{"compound": "unsaturated Si bond (backing atoms Ge, Ge, O) in the vicinity of the boundary between HfO₂/SiO₂ and Si₀.₇₅Ge₀.₂₅(001) constrained to the Si in-plane lattice parameter", "system": "0.4 Å into the Si0.75Ge0.25 from interface 4, the lower (001) face of Si0.75Ge0.25 against SiO2, total charge 0, reaction: Si• + NH3 → Si-NH2 + H", "method": "LC-ωPBE", "remark": "one path at one site in one model; the bonds that change differ from those named; the released atom ends up bonded, not free; a doubtful saddle; no saddle lies above both ends; not checked against measurements", "energy of the transition state relative to the neutral dangling bond alone and NH3 in the gas [eV]": 0.27}
{"compound": "a Si dangling bond (backed by three O) near the interface of SiO2 on Si0.75Ge0.25(110) strained to Si", "system": "4.3 Å into the amorphous SiO2 from interface 2, total charge 0, reaction: Si• + NH3 → Si-NH2 + H", "method": "RPBE", "remark": "one path at one site in one model; the bonds that change differ from those named; an end point may not be fully relaxed; not checked against measurements", "energy of the transition state relative to the neutral dangling bond alone and NH3 in the gas [eV]": 0.95}
{"compound": "Si-centred dangling bond with O₂Si back-bonds near the interface of SiO₂ grown on Si(110)", "system": "1.4 Å into the amorphous SiO2 from interface 1, total charge 0, reaction: Si• + NH3 → Si-NH2 + H", "method": "RPBE", "remark": "one path at one site in one model; the released atom ends up bonded, not free; an end point may not be fully relaxed; more than one step, with one saddle converged; not checked against measurements", "energy of the transition state relative to the neutral dangling bond alone and NH3 in the gas [eV]": 1.22}
{"compound": "Si_2O≡Si dangling bond near the Si(001)/Al₂O₃ interface", "system": "0.6 Å into the Si from interface 1, the upper (001) face of Si against Al2O3, total charge 0, reaction: Si• + NH3 → Si-NH2 + H", "method": "RPBE", "remark": "one path at one site in one model; the bonds that change differ from those named; the released atom ends up bonded, not free; not checked against measurements", "energy of the transition state relative to the neutral dangling bond alone and NH3 in the gas [eV]": 1.19, "energy of the final state relative to the neutral dangling bond alone and NH3 in the gas [eV]": 1.08}